With mTASK, we obtain for rhombohedral AlSnS2 (R-3m, no. 166) a density of states N(E) averaged over approximately E_F ± 0.4 eV of 0.145 states/eV per atom. With hybrid DFT (HSE06), we obtain for a thin (100)-oriented layer of AuIn3 (thickness ≈ 10 Å) an electron work function of 3.97 eV.